Calculated properties

Crystal	Space group	Theory	Result
RbVBr3	P63cm	r2SCAN+U+rVV10	energy above hull 0.0 meV/atom; density 4.22 g/cm³
Y<sub>2</sub>ZrIn<sub>3</sub>	P4/mmm, no. 123	DFT (r2SCAN)	absorption of a small sphere in water (400 to 700 nm) 15 μm²/μm³; absorption of a small sphere in water (700 to 1350 nm) 6.8 μm²/μm³